Calculated properties

SnGa6Pd8Ge [R3, #146]; DFT (r2SCAN); cell volume per atom: 15.3 A^3/atom
HgAgLa2 [Fm-3m, #225]; DFT (r2SCAN); B_0: 55 GPa
BiS2 [C2/m]; DFT (PBEsol); directionally averaged hole effective mass (harmonic mean): 0.298 m0
CdZn5S6 [R3], +4.5% uniaxial strain along [11-20]; PET-OMat-S+D3(BJ) (machine-learned potential); cell volume per atom: 20.7 A^3/atom
CoMnV6 [Cmmm, #65], at 2.5 GPa; DFT (PBEsol); density of electronic states g(E) within roughly 0.4 eV on either side of the Fermi level: 0.854 states/eV per atom
B7N4P3 [I-4m2, #119]; mBJ; theoretical E_g^dir: 1.693 eV
AgPdNb [I4mm, #107], on the lattice of ZrPdAg; DFT (r2SCAN) (remark: doubtful: the average over energy may be far from the value at the Fermi level itself, and can even change the other way); density of electronic states g(E) within roughly 0.2 eV on either side of the Fermi level: 0.629 states/eV per atom
PbSr4S5 [I4/mmm, #139]; SevenNet-l3i5 (machine-learned potential); frequency of the lowest Γ-point optical mode (negative values denote imaginary frequencies): 27.78 cm-1
InAsSTe2 [Imm2, #44]; MACE-MPA-0 (machine-learned potential); heat of formation: -0.05 eV atom⁻¹
LaBiIn2O6 [Pmn21], -1% biaxial strain in the (010) plane; DFT (PBEsol); unit-cell edge length a: 8.083 angstrom; b: 6.065 angstrom; unit-cell parameter c: 5.574 angstrom; density ρ: 8.187 g/cm3; nearest-neighbor distance averaged over all atoms: 2.179 angstrom; shortest bond length from O to its first coordination sphere: 2.124 angstrom
BaRa2Ga3Si3H3 [R3]; DFT (PBEsol); B_0: 51 GPa
TiNb4 [C2/m]; hybrid DFT (HSE06); density of electronic states g(E) within roughly 0.2 eV on either side of the Fermi level: 1.026 states/eV per atom
sulphur [Cmcm, #63], at 4.5 GPa; HSEsol; theoretical E_g^dir: 1.482 eV
Sr4TaNbO9 [P3c1]; DFT (r2SCAN); conduction-band effective mass: 2.72 m0
tantalum monocarbide [P-62m, #189], -2% biaxial strain in the (10-10) plane; LAK; density of electronic states g(E) within roughly 0.2 eV on either side of the Fermi level: 0.510 states/eV per atom
AgKGe2H6 [Pm, #6]; DFT (r2SCAN); directionally averaged hole effective mass (harmonic mean): 0.721 m0; shear modulus (VRH average): 3.98 GPa; Young's modulus E in the Hill approximation: 10.41 GPa; ν_H: 0.310; polycrystalline longitudinal sound velocity: 2.265 km s⁻¹
tetradymite-type Bi2Se2Te, +3.6% uniaxial strain along [0001]; BEEF-vdW; conduction-band effective mass: 0.15 m0
BaZrP2 [R-3m]; DFT (r2SCAN); density of electronic states g(E) within roughly 0.2 eV on either side of the Fermi level: 0.135 states/eV per atom
Pb4GeSe5 [I4, #79]; GLLB-SC; directionally averaged hole effective mass (harmonic mean): 0.251 m0
AgCoBa2N [P4/mmm, #123]; DFT (r2SCAN); density of electronic states g(E) within roughly 0.2 eV on either side of the Fermi level: 0.445 states/eV per atom; shear modulus (VRH average): 30.22 GPa; Young's modulus E in the Hill approximation: 77.72 GPa; stiffness matrix element C11: 101.9 GPa; stiffness matrix element C12: 25.48 GPa; stiffness matrix element C13: 22.99 GPa
CuAlTe2 [I-42d], -2.25% uniaxial strain along [001], other dimensions held; B3LYP; theoretical electronic band gap: 2.64 eV; vs measured: unstrained CuAlTe2 (I-42d): band gap = 2.06 eV (approximate)
W3Ta5 [P4/mmm, #123]; LAK; theoretical electronic band gap: 0.00 eV
Mg3Sc2Ge [Pm, #6]; PET-OMat-S (machine-learned potential) (remark: without LO-TO splitting); highest-frequency Γ mode without LO–TO splitting: 270 cm-1
AlGaZnSe2TeS [P1, #1]; DFT (PBEsol); heat of formation: -0.64 eV atom⁻¹
CeAs5 [P21/m, #11], at 3 GPa; DFT (PBEsol) (remark: doubtful); spin polarization around the Fermi energy: 23.26 %
HfZn [P4/nmm]; DFT (PBEsol); density ρ: 11.54 g/cm3; nearest-neighbor distance averaged over all atoms: 2.767 angstrom; unit-cell edge length a: 3.009 angstrom; unit-cell parameter c: 7.748 angstrom; mean Zn-site bond distance (CN = 14): 2.994 angstrom
Al3Ga4As7 [R3, #146]; hybrid DFT (HSE06); theoretical electronic band gap: 1.98 eV
Ni7Fe6Pt [P4/mmm, #123], at 1.5 GPa; DFT (r2SCAN); cell volume per atom: 11.4 A^3/atom
Zn6PbTe7 [R3m, #160]; MACE-MPA-0 (machine-learned potential); cell volume per atom: 32.0 A^3/atom
Ba3SnHf2O9 [P4/mmm], at 1.5 GPa; DFT (r2SCAN) (remark: doubtful: two programs disagree under PBEsol); directionally averaged hole effective mass (harmonic mean): 1.347 m0
AgCr2S4 [Fd-3m, #227], spins parallel; LDA (VWN); largest atomic spin magnetic moment: 2.511 Bohr magnetons
Ge4SSe2Te [P2/m]; DFT (PBEsol); cell volume per atom: 22.0 A^3/atom